DFT results

Q: What does transition-state theory with Eckart tunneling on PW6B95-D3(BJ)//ωB97X-D3(BJ) give for the gas-phase protolysis Sb(N(CH3)2)3 + N2H4 → Sb(N(CH3)2)2(NH2NH) + HN(CH3)2 (remark: the same calculation in ωB97M-V missed its lab check on rates; part of the path wasn't followed, so the barrier may be higher)?
A: The base-10 logarithm of the limiting high-pressure rate constant k<sub>∞</sub> in cm³ molecule⁻¹ s⁻¹ at 100 °C is -24.0, the base-10 logarithm of the limiting high-pressure rate constant k<sub>∞</sub> in cm³ molecule⁻¹ s⁻¹ at 200 °C is -22.1, the base-10 logarithm of the limiting high-pressure rate constant k<sub>∞</sub> in cm³ molecule⁻¹ s⁻¹ at 300 °C is -20.8 and the base-10 logarithm of the limiting high-pressure rate constant k<sub>∞</sub> in cm³ molecule⁻¹ s⁻¹ at 400 °C is -19.8.

Task: estimate the transition-state theory with Eckart tunneling on ωB97M-V//ωB97X-D3(BJ) result for the gas-phase abstraction by Cl from Ir(N,N'-dimethylacetamidinate)(CO)<sub>2</sub>, giving Ir(CH<sub>3</sub>NC(CH<sub>2</sub>)NCH<sub>3</sub>)(CO)<sub>2</sub> + HCl (Me-amd: N,N'-dimethylacetamidinate) (remark: not checked against measurements; overstated, as the saddle lies below the reactants; the pair may be trapped as a complex).
Answer: base-10 logarithm of the limiting high-pressure rate constant k<sub>∞</sub> in cm³ molecule⁻¹ s⁻¹ at 100 °C -10.4, base-10 logarithm of the limiting high-pressure rate constant k<sub>∞</sub> in cm³ molecule⁻¹ s⁻¹ at 200 °C -10.8, base-10 logarithm of the limiting high-pressure rate constant k<sub>∞</sub> in cm³ molecule⁻¹ s⁻¹ at 300 °C -11.0 and base-10 logarithm of the limiting high-pressure rate constant k<sub>∞</sub> in cm³ molecule⁻¹ s⁻¹ at 400 °C -11.2